Calculated properties

Formula	Symmetry	Theory	Result
Cu₆NbTi	P4/mmm	SevenNet-0 (machine-learned potential)	mean atomic volume 13.3 A^3/atom
IrPdGe	P6₃mc	PET-OMat-S (machine-learned potential)	bulk modulus B 170 GPa